Computed values

Calculations on La2MgRuC (P4/mmm) with r²SCAN yield a reflectance (450 nm) of 49 %, a reflectance (550 nm) of 55 %, a reflectance (633 nm) of 53 % and a reflectance (650 nm) of 55 %.
With r²SCAN, we obtain for SrCu6Si2 (P4/mmm) a reflectance (450 nm) of 52 %, a reflectance (550 nm) of 57 %, a reflectance (633 nm) of 61 % and a reflectance (650 nm) of 62 %.
With r²SCAN, we obtain for NiPdPt (Cmcm) a reflectance (450 nm) of 64 %, a reflectance (550 nm) of 67 %, a reflectance (633 nm) of 70 % and a reflectance (650 nm) of 71 %.
Calculations on La2Ni4AlGe3 (P-4m2) with r²SCAN yield a reflectance (450 nm) of 41 %, a reflectance (550 nm) of 46 %, a reflectance (633 nm) of 50 % and a reflectance (650 nm) of 51 %.
Calculations on BaMg12Au6 (R-3m) with r²SCAN yield a reflectance (450 nm) of 72 %, a reflectance (550 nm) of 75 %, a reflectance (633 nm) of 73 % and a reflectance (650 nm) of 73 %.
With r²SCAN, we obtain for ZrTaOs (Imma) a reflectance (450 nm) of 54 %, a reflectance (550 nm) of 56 %, a reflectance (633 nm) of 56 % and a reflectance (650 nm) of 56 %.
Calculations on Ca2GaBr (P21/m) with r²SCAN+rVV10 yield a reflectance (450 nm) of 38 %, a reflectance (550 nm) of 41 %, a reflectance (633 nm) of 42 % and a reflectance (650 nm) of 42 %.
Calculations on PrBi (praseodymium bismuthide) (P4/mmm) with r²SCAN+rVV10 yield a reflectance (450 nm) of 52 %, a reflectance (550 nm) of 50 %, a reflectance (633 nm) of 49 % and a reflectance (650 nm) of 49 %.
Calculations on Sc3HfRh4 (R-3m) with r²SCAN yield a reflectance (450 nm) of 31 %, a reflectance (550 nm) of 38 %, a reflectance (633 nm) of 52 % and a reflectance (650 nm) of 54 %.
With r²SCAN, we obtain for SrCu5Al7 (Imm2) a reflectance (450 nm) of 66 %, a reflectance (550 nm) of 63 %, a reflectance (633 nm) of 63 % and a reflectance (650 nm) of 63 %.
With r²SCAN, we obtain for Hf4AuGeN2 (P-6m2) a reflectance (450 nm) of 57 %, a reflectance (550 nm) of 51 %, a reflectance (633 nm) of 58 % and a reflectance (650 nm) of 60 %.
With r²SCAN+rVV10, we obtain for ThGeTe (I4/mmm) a reflectance (450 nm) of 48 %, a reflectance (550 nm) of 40 %, a reflectance (633 nm) of 33 % and a reflectance (650 nm) of 33 %.